DFT results

Q: What does r²SCAN give for an O atom (bonded to 2 Ga and 1 Zn at 1.84 to 1.94 Å) in amorphous Ga-Zn mixed oxide with a molar Ga-to-Zn ratio of 1:1 (melt-quench model no. 8, without defects) (remark: such values missed their lab check; a learned potential made the glass)?
A: The electric quadrupole coupling constant C_Q of the O-17 nucleus is 5.47 MHz and the EFG asymmetry parameter η is 0.28.

Task: estimate the r²SCAN result for an O atom (of a hydroxyl; neighbours Zn at 2.09 Å (which has 4 O), In at 2.19 Å (5 O), In at 2.28 Å (5 O); H at 1.016 Å; 1.02 Å from the defect) at interstitial H (charge -1; as a hydroxyl; nearest metals Zn at 2.5 Å, In at 2.7 Å, In at 2.9 Å, In at 2.9 Å and In at 3.1 Å) in amorphous In-Zn oxide (In:Zn = 5:1) (remark: such values missed their lab check; a learned potential made the glass; it may ionize in a larger cell; metals trap two of the electrons, and in HSE06 such forms are almost never as stable as charge +1; includes a lasting rearrangement of the glass).
Answer: electric quadrupole coupling constant C_Q of the O-17 nucleus -4.10 MHz and EFG asymmetry parameter η 0.34

Q: What does LAK on r²SCAN geometries give for an O atom (bonded to 3 In; to 4 In without the defect; 3.64 Å from the defect) at an O vacancy holding one H (charge -1; as H on metal; the missing O was bonded to 4 In; nearest metals In at 1.6 Å, In at 2.0 Å, In at 2.3 Å, In at 2.7 Å and In at 3.8 Å) in amorphous indium gallium zinc oxide with an atomic ratio of In:Ga:Zn = 4:1:1 (remark: such values missed their lab check; a learned potential made the glass; it may ionize in a larger cell; metals trap two of the electrons, and in HSE06 such forms are almost never as stable as charge +1; the sign means little, as η is near 1)?
A: The electric quadrupole coupling constant C_Q of the O-17 nucleus is 3.49 MHz.

Task: estimate the r²SCAN result for an O atom (bonded to 2 In and 2 Zn; 3.17 Å from the defect) at an O vacancy holding one H (charge -1; as H on metal; the missing O was bonded to 2 In and 2 Zn; nearest metals Zn at 2.0 Å, In at 2.0 Å, Zn at 2.2 Å, In at 2.4 Å and Zn at 3.1 Å) in amorphous In-Ga-Zn oxide (In:Ga:Zn = 5:1:6) (remark: such values missed their lab check; a learned potential made the glass; it may ionize in a larger cell; metals trap two of the electrons, and in HSE06 such forms are almost never as stable as charge +1).
Answer: electric quadrupole coupling constant C_Q of the O-17 nucleus -2.21 MHz and EFG asymmetry parameter η 0.32

Q: What does LAK on r²SCAN geometries give for an O atom (bonded to 2 In and 1 Ga; 2.63 Å from the defect) at an O vacancy with one H 6.8 Å away (charge +1; as H on metal; the missing O was bonded to 2 In, 1 Ga and 1 Zn; the metals nearest to the vacant site are Zn at 1.9 Å, In at 1.9 Å, Ga at 2.3 Å, In at 2.5 Å and In at 3.4 Å) in amorphous indium gallium zinc oxide with an atomic ratio of In:Ga:Zn = 3:2:1 (remark: such values missed their lab check; a learned potential made the glass; includes a lasting rearrangement of the glass)?
A: The electric quadrupole coupling constant C_Q of the O-17 nucleus is 4.93 MHz.

Q: What does r²SCAN give for an O atom (bonded to 1 In and 2 Ga; 2.17 Å from the defect) at an O vacancy (charge +2; the missing O was bonded to 1 In and 3 Ga; nearest metals Ga at 2.2 Å, Ga at 2.3 Å, Ga at 2.3 Å, In at 2.7 Å and Ga at 3.0 Å) in amorphous In-Ga mixed oxide with a molar In-to-Ga ratio of 1:1 (remark: such values missed their lab check; a learned potential made the glass)?
A: The electric quadrupole coupling constant C_Q of the O-17 nucleus is 5.24 MHz and the EFG asymmetry parameter η is 0.45.

Q: What does r²SCAN give for an O atom (bonded to 3 In and 1 Zn; 2.92 Å from the defect) at an O vacancy (charge +2; the missing O was bonded to 4 In; nearest metals In at 2.3 Å, In at 2.4 Å, In at 2.5 Å, In at 2.8 Å and Zn at 3.4 Å) in amorphous In-Zn oxide (In:Zn = 2:1) (remark: such values missed their lab check; a learned potential made the glass; the sign means little, as η is near 1)?
A: The electric quadrupole coupling constant C_Q of the O-17 nucleus is 3.11 MHz and the EFG asymmetry parameter η is 0.99.

Q: What does HSE06 on r²SCAN geometries give for an O atom (bonded to 3 Ga; 3.89 Å from the defect) at an O vacancy (charge +2; the missing O was bonded to 3 Ga; nearest metals Ga at 2.0 Å, Ga at 2.2 Å, Ga at 2.2 Å, Ga at 3.1 Å and Ga at 3.6 Å) in amorphous Ga-Zn oxide (Ga:Zn = 5:1) (remark: such values missed their lab check; a learned potential made the glass)?
A: The electric quadrupole coupling constant C_Q of the O-17 nucleus is 4.90 MHz.